formula; space group; theory; net magnetic moment μ [μB per atom]
CsKCu4S4; Cmmm; r²SCAN; 0.00